First-principles data

When MoF$_3$ on Mo(111) is calculated with detailed balance with unit sticking on optB88-vdW//rev-vdW-DF2 (remark: the same calculation in rev-vdW-DF2 missed its lab check on binding energies), the log10 of the desorption rate constant in s⁻¹ at 200 °C is -45.6, the log10 of the desorption rate constant in s⁻¹ at 300 °C is -34.5 and the log10 of the desorption rate constant in s⁻¹ at 400 °C is -26.7.

We ran detailed balance with unit sticking on r2SCAN+rVV10//rev-vdW-DF2 on CH$_3$Cl* on the Si-terminated hexagonal MoSi$_2$(10$\bar{1}$1) surface (remark: the same calculation in rev-vdW-DF2 missed its lab check on binding energies) and found that its log10 of the desorption rate constant in s⁻¹ at 200 °C is 11.0, its log10 of the desorption rate constant in s⁻¹ at 300 °C is 11.5 and its log10 of the desorption rate constant in s⁻¹ at 400 °C is 11.8.